{"formula": "GeSi2C2Sn", "sg": "No. 44", "case": "uniaxial strain ∥ [010]: -0.5%", "xc": "PBEsol", "maximum distance from Ge to its first-shell neighbors [Å]": 2.442, "mean ε_trans [%]": 0.103}
{"formula": "Ge2Sb2Te5", "sg": "No. 8", "case": "biaxial ε∥ = +2%, (001) plane", "xc": "PBEsol", "maximum distance from Ge to its first-shell neighbors [Å]": 3.188, "out-of-plane strain normal to (001) [%]": -0.866}
{"formula": "HfGeSi2O8", "sg": "No. 47", "xc": "PBE", "maximum distance from Ge to its first-shell neighbors [Å]": 1.940}
{"formula": "W5Ge3Si7", "sg": "No. 42", "case": "uniaxial strain ∥ [100]: +1%", "xc": "PBE", "maximum distance from Ge to its first-shell neighbors [Å]": 2.714, "mean ε_trans [%]": -0.136}
{"formula": "orthorhombic MgGeN2", "sg": "Pna21", "case": "+1% uniaxial strain along [010]", "xc": "PBEsol", "maximum distance from Ge to its first-shell neighbors [Å]": 1.877, "mean ε_trans [%]": -0.331}
{"formula": "Ir2Ni2SiGe3", "sg": "No. 6", "case": "at p = 8 GPa", "xc": "PBEsol", "maximum distance from Ge to its first-shell neighbors [Å]": 2.763, "ΔV/V [%]": -3.997}
{"formula": "PtNi3Ge4", "sg": "Pm", "case": "+3% biaxial strain in the (001) plane", "xc": "PBE", "maximum distance from Ge to its first-shell neighbors [Å]": 2.954, "out-of-plane strain normal to (001) [%]": -3.389}
{"formula": "Ni4SiGe3", "sg": "No. 6", "case": "uniaxial strain ∥ [010]: -2%", "xc": "r²SCAN", "maximum distance from Ge to its first-shell neighbors [Å]": 2.783, "mean ε_trans [%]": 0.773}
{"formula": "Si2GeP4", "sg": "P21/m", "case": "+1.5% uniaxial strain along [001]", "xc": "r²SCAN", "maximum distance from Ge to its first-shell neighbors [Å]": 2.345, "mean ε_trans [%]": -0.548}
{"formula": "GeSi2", "sg": "Cm", "case": "+1% uniaxial strain along [010]", "xc": "PBEsol", "maximum distance from Ge to its first-shell neighbors [Å]": 2.427, "mean ε_trans [%]": -0.213}
{"formula": "Ge3SiO8", "sg": "P2/m", "case": "+0.8% uniaxial strain along [001]", "xc": "PBE", "maximum distance from Ge to its first-shell neighbors [Å]": 1.967, "mean ε_trans [%]": -0.238}
{"formula": "Ge3Si3N8", "sg": "Pm", "case": "-1.6% biaxial strain in the (001) plane", "xc": "r²SCAN", "maximum distance from Ge to its first-shell neighbors [Å]": 1.848, "out-of-plane strain normal to (001) [%]": 1.202}
{"formula": "Ge2HfSiN4O2", "sg": "No. 1", "xc": "PBE", "maximum distance from Ge to its first-shell neighbors [Å]": 1.886}
{"formula": "orthorhombic GeS", "sg": "Pnma", "case": "+2% biaxial strain in the (100) plane", "xc": "rev-vdW-DF2", "maximum distance from Ge to its first-shell neighbors [Å]": 2.485, "out-of-plane strain normal to (100) [%]": -0.900}
{"formula": "Ti2SiGeO8", "sg": "No. 44", "case": "biaxial ε∥ = -1%, (001) plane", "xc": "r²SCAN", "maximum distance from Ge to its first-shell neighbors [Å]": 1.920, "out-of-plane strain normal to (001) [%]": 0.681}
{"formula": "Ge3Si", "sg": "No. 12", "case": "biaxial ε∥ = -0.8%, (100) plane", "xc": "PBEsol", "maximum distance from Ge to its first-shell neighbors [Å]": 2.453, "out-of-plane strain normal to (100) [%]": 0.334}
{"formula": "orthorhombic NiGe", "sg": "Pnma", "case": "-2.25% uniaxial strain along [100]", "xc": "PBE", "maximum distance from Ge to its first-shell neighbors [Å]": 2.523, "mean ε_trans [%]": 0.886}
{"formula": "GeSc2Se2Te2", "sg": "No. 44", "case": "at p = 2 GPa", "xc": "PBE", "maximum distance from Ge to its first-shell neighbors [Å]": 3.101, "ΔV/V [%]": -3.667}
{"formula": "TiGeO4", "sg": "Pmmm", "case": "+1% uniaxial strain along [100]", "xc": "PBE", "maximum distance from Ge to its first-shell neighbors [Å]": 1.983, "mean ε_trans [%]": -0.347}
{"formula": "Si5C4Ge", "sg": "No. 44", "case": "biaxial ε∥ = -0.75%, (001) plane", "xc": "r²SCAN", "maximum distance from Ge to its first-shell neighbors [Å]": 2.283, "out-of-plane strain normal to (001) [%]": 0.570}
{"formula": "SnGeSSe", "sg": "No. 11", "case": "biaxial ε∥ = -1%, (001) plane", "xc": "rev-vdW-DF2", "maximum distance from Ge to its first-shell neighbors [Å]": 2.634}
{"formula": "TiVSiGe", "sg": "No. 25", "case": "biaxial ε∥ = +1.2%, (001) plane", "xc": "PBE", "maximum distance from Ge to its first-shell neighbors [Å]": 2.838, "out-of-plane strain normal to (001) [%]": -1.284}
{"formula": "Ge4SSe3", "sg": "No. 25", "case": "at p = 4.5 GPa", "xc": "rev-vdW-DF2", "maximum distance from Ge to its first-shell neighbors [Å]": 2.758, "ΔV/V [%]": -9.959}
{"formula": "Pt2Ni6GeSi7", "sg": "No. 6", "case": "biaxial ε∥ = -1%, (001) plane", "xc": "PBE", "maximum distance from Ge to its first-shell neighbors [Å]": 2.818, "out-of-plane strain normal to (001) [%]": 1.044}